DFT results

DFT (LDA) predicts that MnCl$_{2}$ (C2/m) (+2.4% biaxial (001) strain at constant perpendicular cell length) has a maximum site-projected spin moment of 4.279 μB, a strain-induced change in total energy of 6.740 meV per atom and an average in-plane stress (tensile positive) of 2.114 GPa. DFT (PBEsol) predicts that WC-type NbN (under an applied pressure of 12 GPa) has a volumetric change of -3.263 %. DFT (PBEsol) predicts that Ga$_{3}$P$_{2}$As (Imm2) has a Hill-averaged shear modulus G$_{H}$ of 49.79 GPa, a VRH-averaged elastic modulus E of 123.6 GPa, a ν$_{VRH}$ of 0.242, a calculated Vickers hardness (empirical relation) of 7.518 GPa and an aggregate compressional wave velocity V$_{P}$ of 5.646 km s⁻¹. DFT (PBE) gives Bi2ScAlO6 (P4/mmm) a theoretical bandgap energy of 0.9 eV. PBE+U predicts that PdEuSi (P2$_{1}$3) has a mean atomic volume of 23 Å³ per atom. MACE-MPA-0+D3(BJ) (machine-learned potential) predicts that WMoS2Se2 (Pm) (+3% biaxial strain in the (001) plane) has a strain-induced change in total energy of 24.35 meV per atom and an average in-plane stress (tensile positive) of 6.538 GPa. DFT (PBE) gives GaAuTe$_{2}$ (P4/mmm) (P4/mmm-ordered, unlike-pair fraction 50%) a ρ of 8.692 g/cc, an avg. NN distance r$_{NN}$ of 2.911 Å, an a-axis lattice constant of 5.844 Å and a cell length c of 11.68 Å. MACE-MPA-0 (machine-learned potential) gives SnInAu$_{3}$Ni$_{3}$ (Pmm2) a mean atomic volume of 18 Å³ per atom. rev-vdW-DF2 gives GeSn2S3Se3 (Cm) a heat of formation of -0.3 eV per atom. DFT (PBEsol) predicts that Pb$_{6}$SSe$_{3}$Te$_{2}$ (Pm) has a heat of formation of -0.5 eV per atom. MACE-MPA-0 (machine-learned potential) predicts that ordered LiNb$_{0.5}$Ta$_{0.5}$O$_{3}$ (R3) has a heat of formation of -2.7 eV per atom. DFT (LDA) gives Ni$_{3}$PdGe$_{2}$Si$_{2}$ (Pm) (biaxially strained by +0.75% in the (010) plane) an electronic DOS in a window of about ±0.2 eV centered on the Fermi energy of 0.309 states/eV per atom. SCAN predicts that WHfN$_{2}$ (P$\bar{3}$m1) (remark: doubtful: it includes the strain energy of another functional's geometry) has a heat of formation of -0.9 eV per atom. DFT (LDA) gives a sheet of HfO2 an electron effective mass m* of 1.47 m₀. r²SCAN+rVV10 predicts that H2CoO2 (P-3m1) (-1.6% biaxial strain in the (0001) plane) (remark: doubtful: the average over energy may be far from the value at the Fermi level itself, and can even change the other way) has an electronic DOS in a window of about ±0.2 eV centered on the Fermi energy of 0.961 states/eV per atom. DFT (PBE) predicts that InGaAlSb3 (P3m1) (+3.6% uniaxial strain along [11-20]) has a strain-induced change in total energy of 7.632 meV per atom and a longitudinal stress in uniaxial tension (+) or compression (−) of 2.097 GPa. DFT (PBE) gives NiPtRu$_{2}$Ge$_{4}$ (Pm) (biaxially strained by +1.6% in the (001) plane) a mean atomic volume of 15 Å³ per atom. DFT (PBE) gives Al$_{2}$InBN$_{4}$ (Pm) an electron effective mass m* of 0.28 m₀. DFT (PBEsol) predicts that AlCuNiCo (I$\bar{4}$m2) has an electronic DOS in a window of about ±0.2 eV centered on the Fermi energy of 1.217 states/eV per atom, a Fermi-surface average of v$_{F}$ of 1.816 10⁵ m/s, a spin polarization near E$_{F}$ of -62.79 % and a maximum site-projected spin moment of 0.699 μB. DFT (r2SCAN) predicts that a 2D sheet of ordered Sn$_{0.5}$Ge$_{0.5}$HfO$_{3}$ has an electron effective mass m* of 1.23 m₀. SCAN predicts that ordered CuIn$_{0.75}$Al$_{0.25}$O$_{2}$ (P2/m) has an electron effective mass m* of 0.51 m₀. DFT (r2SCAN) predicts that Ag$_{2}$KAsO$_{4}$ (I$\bar{4}$2m) has a heat of formation of -1.2 eV per atom. LDA (VWN) gives Sb$_{2}$Te$_{3}$ (R$\bar{3}$m) (under an applied pressure of 6 GPa) a theoretical bandgap energy of 0.0 eV. In the lab, Sb2Te3 (R-3m) at ambient pressure shows a band gap of 0.3 eV (300 K). DFT (PBEsol) predicts that ordered In$_{0.75}$Ga$_{0.25}$As (R3m) has a mean atomic volume of 27 Å³ per atom.